Calculated properties

NiNb (space group P21/m), on the lattice of NiHf
functional: HSE06
DOS near E$_{F}$ (about ±0.2 eV): 0.674 states/eV per atom
⟨v$_{F}$⟩: 2.518 10⁵ m/s

ordered Zr$_{0.5}$Ti$_{0.5}$Si (space group #11)
functional: HISS
DOS near E$_{F}$ (about ±0.2 eV): 0.184 states/eV per atom

CaMnSn (space group P4/nmm)
functional: v2-sregTM
remark: not the ground state
DOS near E$_{F}$ (about ±0.2 eV): 0.771 states/eV per atom
spin polarization P close to the Fermi level: -43.20 %
largest local magnetic moment (spin contribution): 3.882 μ_B

Rb2BaPtO4 (space group I-4m2, no. 119), constrained to the K2BaPtO4 lattice
functional: r2SCAN
DOS near E$_{F}$ (about ±0.2 eV): 1.238 states/eV per atom

Ru$_{2}$CuNi (space group #25)
functional: PBEsol
DOS near E$_{F}$ (about ±0.2 eV): 0.905 states/eV per atom
⟨v$_{F}$⟩: 3.521 10⁵ m/s
Voigt–Reuss–Hill shear modulus: 127.3 GPa
polycrystalline Young's modulus (Hill): 328.6 GPa
orientationally averaged unscreened plasma frequency: 5.644 eV
directionally averaged resistivity–mean free path product: 6.724 10⁻¹⁶ Ω m²

half-Heusler CuMgBi, at 3 gigapascals
functional: WC
DOS near E$_{F}$ (about ±0.2 eV): 0.183 states/eV per atom
⟨v$_{F}$⟩: 7.852 10⁵ m/s

ordered Ge$_{0.4}$Si$_{0.6}$ (space group #194)
functional: HSE06
DOS near E$_{F}$ (about ±0.2 eV): 0.302 states/eV per atom

TaB3 (space group C2/m), on the lattice of VB3
functional: LDA
DOS near E$_{F}$ (about ±0.2 eV): 0.090 states/eV per atom

VAu (space group #123)
functional: r2SCAN
DOS near E$_{F}$ (about ±0.2 eV): 1.195 states/eV per atom
⟨v$_{F}$⟩: 3.609 10⁵ m/s
orientationally averaged unscreened plasma frequency: 5.822 eV
ω$_{p}$ (basal plane): 6.195 eV
c-axis Drude plasma frequency: 4.992 eV
directionally averaged resistivity–mean free path product: 6.346 10⁻¹⁶ Ω m²

LaHg$_{3}$Al (space group #107), under biaxial strain of -1% in the (001) plane
functional: r2SCAN+SOC
DOS near E$_{F}$ (about ±0.2 eV): 0.407 states/eV per atom
strain energy E$_{s}$: 1.439 meV per atom
mean biaxial stress (tension positive): -0.918 GPa

MgY3C (space group Pm-3m)
functional: r2SCAN
DOS near E$_{F}$ (about ±0.2 eV): 1.227 states/eV per atom
Voigt–Reuss–Hill shear modulus: 37.17 GPa
polycrystalline Young's modulus (Hill): 94.38 GPa
elastic stiffness coefficient c$_{11}$: 102.2 GPa
elastic stiffness coefficient c$_{12}$: 51.31 GPa
elastic stiffness coefficient c$_{44}$: 47.89 GPa

Ga$_{5}$PBi$_{3}$Sb (space group #44)
functional: PBEsol
DOS near E$_{F}$ (about ±0.2 eV): 0.102 states/eV per atom
Voigt–Reuss–Hill shear modulus: 23.67 GPa
polycrystalline Young's modulus (Hill): 61.18 GPa
Voigt-Reuss-Hill Poisson ratio ν$_{VRH}$: 0.292
v$_{L}$ (polycrystal): 3.501 km/s
isotropic aggregate V$_{S}$: 1.897 km/s

SrCuGe3 (space group I4mm)
functional: PBEsol
DOS near E$_{F}$ (about ±0.2 eV): 0.233 states/eV per atom

La$_{3}$As$_{2}$S (space group #164)
functional: mBEEF
DOS near E$_{F}$ (about ±0.2 eV): 0.336 states/eV per atom

Mo2ReSSe5 (space group Cm), -2.4% biaxial strain in the (001) plane
functional: r2SCAN+rVV10
DOS near E$_{F}$ (about ±0.2 eV): 0.412 states/eV per atom
strain energy E$_{s}$: 11.84 meV per atom
mean biaxial stress (tension positive): -4.219 GPa

CdSm$_{2}$Y (space group #99)
functional: PBEsol
DOS near E$_{F}$ (about ±0.2 eV): 4.374 states/eV per atom
⟨v$_{F}$⟩: 0.652 10⁵ m/s
spin polarization P close to the Fermi level: 77.16 %
largest local magnetic moment (spin contribution): 6.144 μ_B